We ran r²SCAN on SmAg2Si2 (I4/mmm) and found that its N(EF) is 0.20 per eV per atom.

When BaSrAuZn (Amm2) is calculated with r²SCAN, the N(EF) is 0.71 per eV per atom.

When AgAl (P21/m) is calculated with r²SCAN, the N(EF) is 0.22 per eV per atom.

When Y2Ni3PdGa4 (P-4m2) is calculated with r²SCAN, the N(EF) is 0.58 per eV per atom.

When CoNi (R-3m) is calculated with r²SCAN, the N(EF) is 0.91 per eV per atom.

When La3Ir2 (R-3c) is calculated with r²SCAN, the N(EF) is 0.43 per eV per atom.

We ran r²SCAN on Co4Al11 (P-1) and found that its N(EF) is 0.34 per eV per atom.

When Zr2Pt2Ag (P4/mbm) is calculated with r²SCAN, the N(EF) is 0.70 per eV per atom.

When Ca2Pd2Ge3 (Cmcm) is calculated with r²SCAN, the N(EF) is 0.30 per eV per atom.

When VW2Se4S2 (P3m1) is calculated with r2SCAN+rVV10, the N(EF) is 0.11 per eV per atom.

When AgAl2 (P3m1) is calculated with r²SCAN, the N(EF) is 0.29 per eV per atom.

We ran r2SCAN+rVV10 on bismuth-IV and found that its N(EF) is 0.45 per eV per atom.

We ran r²SCAN on Ca3Au2Bi (P-3m1) and found that its N(EF) is 0.27 per eV per atom.

When Sr2ScZrAs4 (P2/m) is calculated with r2SCAN+rVV10, the N(EF) is 0.32 per eV per atom.

We ran r²SCAN on Y2MgZn3 (P-3m1) and found that its N(EF) is 0.54 per eV per atom.

When Ag2HgGeTe2S2 (Fmm2) is calculated with r2SCAN+rVV10, the N(EF) is 0.010 per eV per atom.